1. ordered Hf₀.₅Zr₀.₅O₂ (Pc, No. 7), W–Y complex (W_Hf–Y_Zr), polar orthorhombic phase, Hf and Zr in alternate (001) planes, charge -1, spin 1, about C1 symmetry, nucleus: Hf with 7 O at 2.05 to 2.24 Å, 3.52 Å from the atom with the most spin: PBEsol on HSE06 geometries (remark: hardly checked against measurements for such a metal; the isotropic part lacks core polarization) A_iso(¹⁷⁷Hf) 5.87 MHz, dipolar ¹⁷⁷Hf hyperfine coupling constant T (A∥ = a_iso + 2T) 0.37 MHz
2. m-HfO₂, Ba–vacancy complex (Ba_Hf–Va_O), charge -3, spin 1/2, on the O site with 3 Hf at a mean 2.08 Å, about C1 symmetry, nucleus: Hf with 6 O at 2.02 to 2.32 Å, 3.25 Å from the atom with the most spin: PBEsol on HSE06 geometries (remark: hardly checked against measurements for such a metal; the orbital term is left out, and may be large; the isotropic part lacks core polarization) A_iso(¹⁷⁷Hf) 53.1 MHz, dipolar ¹⁷⁷Hf hyperfine coupling constant T (A∥ = a_iso + 2T) 4.92 MHz